First-principles data

With r²SCAN, we obtain for BaRhIn5 (P4/mmm) a mean Bader effective charge QB of Ba of 1.01 e, a mean Bader effective charge QB of Rh of -0.97 e and a mean Bader effective charge QB of In of -0.01 e. With r²SCAN, we obtain for Zr3PdZn2 (P4mm) a mean Bader effective charge QB of Zr of 0.99 e, a mean Bader effective charge QB of Pd of -1.13 e and a mean Bader effective charge QB of Zn of -0.79 e. With r²SCAN, we obtain for La5CoIn2 (Pbam) a mean Bader effective charge QB of La of 1.04 e, a mean Bader effective charge QB of Co of -1.79 e and a mean Bader effective charge QB of In of -1.70 e. Calculations on Rb2ZnSn (Cmcm) with r²SCAN yield a mean Bader effective charge QB of Rb of 0.71 e, a mean Bader effective charge QB of Zn of -0.28 e and a mean Bader effective charge QB of Sn of -1.14 e. With r²SCAN, we obtain for Y3Pt2Ga7 (Cmmm) a mean Bader effective charge QB of Y of 1.68 e, a mean Bader effective charge QB of Pt of -1.72 e and a mean Bader effective charge QB of Ga of -0.23 e. With r2SCAN+rVV10, we obtain for Sr3Mg2Cu2Sb4 (P-3m1) a mean Bader effective charge QB of Sr of 1.42 e, a mean Bader effective charge QB of Mg of 1.56 e, a mean Bader effective charge QB of Cu of -0.24 e and a mean Bader effective charge QB of Sb of -1.73 e. Calculations on Ti5BSb3 (P63/mcm) with r²SCAN yield a mean Bader effective charge QB of Ti of 1.19 e, a mean Bader effective charge QB of B of -1.62 e and a mean Bader effective charge QB of Sb of -1.44 e. With r²SCAN, we obtain for MgRu6Ga5 (Immm) a mean Bader effective charge QB of Mg of 1.61 e, a mean Bader effective charge QB of Ru of -0.64 e and a mean Bader effective charge QB of Ga of 0.45 e. Calculations on TlS2Cl4 (P1) with r2SCAN+rVV10 yield a mean Bader effective charge QB of Tl of 1.04 e, a mean Bader effective charge QB of S of 0.26 e and a mean Bader effective charge QB of Cl of -0.39 e. With r2SCAN+U, we obtain for xanthiosite (nickel(II) arsenate) a mean Bader effective charge QB of Ni of 1.39 e, a mean Bader effective charge QB of As of 2.79 e and a mean Bader effective charge QB of O of -1.22 e. Calculations on Zr5TaGe4 (P4/m) with r²SCAN yield a mean Bader effective charge QB of Zr of 1.21 e, a mean Bader effective charge QB of Ta of 0.18 e and a mean Bader effective charge QB of Ge of -1.56 e. With r²SCAN, we obtain for La2Ag (P4/mmm) a mean Bader effective charge QB of La of 0.67 e and a mean Bader effective charge QB of Ag of -1.34 e. Calculations on Co4Zn3 (I4/mmm) with r²SCAN yield a mean Bader effective charge QB of Co of -0.04 e and a mean Bader effective charge QB of Zn of 0.05 e. With r²SCAN, we obtain for NiRuAs (F-43m) a mean Bader effective charge QB of Ni of 0.15 e, a mean Bader effective charge QB of Ru of -0.06 e and a mean Bader effective charge QB of As of -0.09 e. Calculations on LaScZn2In2 (P3m1) with r²SCAN yield a mean Bader effective charge QB of La of 1.37 e, a mean Bader effective charge QB of Sc of 1.47 e, a mean Bader effective charge QB of Zn of -0.60 e and a mean Bader effective charge QB of In of -0.82 e. Calculations on C6H10Cl2N2 (P-1) with r2SCAN+rVV10 yield a mean Bader effective charge QB of C of 0.21 e, a mean Bader effective charge QB of H of 0.28 e, a mean Bader effective charge QB of N of -1.27 e and a mean Bader effective charge QB of Cl of -0.77 e. With r²SCAN, we obtain for AsP2O7 (P1) a mean Bader effective charge QB of As of 2.54 e, a mean Bader effective charge QB of P of 3.88 e and a mean Bader effective charge QB of O of -1.47 e. Calculations on CaPtInSn (Cmc21) with r²SCAN yield a mean Bader effective charge QB of Ca of 1.39 e, a mean Bader effective charge QB of Pt of -1.56 e, a mean Bader effective charge QB of In of 0.17 e and a mean Bader effective charge QB of Sn of 0.00 e. Calculations on PbFe2Cl6 (C2/c) with r2SCAN+U+rVV10 yield a mean Bader effective charge QB of Pb of 1.38 e, a mean Bader effective charge QB of Fe of 1.32 e and a mean Bader effective charge QB of Cl of -0.67 e. Calculations on V2Au3Sb4 (P63/mmc) with r²SCAN yield a mean Bader effective charge QB of V of 0.94 e, a mean Bader effective charge QB of Au of -0.50 e and a mean Bader effective charge QB of Sb of -0.10 e. Calculations on Ac4O4(PO4)Cl (Pmn21) with r²SCAN yield a mean Bader effective charge QB of Ac of 2.29 e, a mean Bader effective charge QB of P of 3.85 e, a mean Bader effective charge QB of O of -1.52 e and a mean Bader effective charge QB of Cl of -0.83 e. With r²SCAN, we obtain for Li2(BH4)(NH2) (R-3) a mean Bader effective charge QB of Li of 0.89 e, a mean Bader effective charge QB of B of 1.78 e, a mean Bader effective charge QB of N of -1.53 e and a mean Bader effective charge QB of H of -0.34 e. Calculations on Ni7Pt5 (P2) with r²SCAN yield a mean Bader effective charge QB of Ni of 0.33 e and a mean Bader effective charge QB of Pt of -0.46 e. With r2SCAN+rVV10, we obtain for Sr2AuAs (Amm2) a mean Bader effective charge QB of Sr of 1.39 e, a mean Bader effective charge QB of Au of -1.20 e and a mean Bader effective charge QB of As of -1.58 e.